Calculated properties

| crystal | symmetry | functional | electronic mean free path ℓ at T = 300 K from r²SCAN, with any spin–orbit coupling correction included [nm] | phonon-limited electrical resistivity at 300 K (r2SCAN, including any spin-orbit correction) [μΩ cm] | line resistivity at 8 nm linewidth and 300 K (square cross-section, r2SCAN with any spin-orbit coupling correction) [μΩ cm] | r2SCAN Drude scattering time τ of electrons at 300 K, including any SOC correction [fs] | resistivity anisotropy ρ_max/ρ_min | ρph(300 K) along the most conductive axis [μΩ cm] |
|---|---|---|---|---|---|---|---|---|
| YPtGa | Pnma | the Boltzmann equation for a metal (on r2SCAN's electron-phonon coupling, with PBEsol's spin-orbit correction) | 4.5 | 42.79 | 43.4 | 8.4 | 2.18 | 32.95 |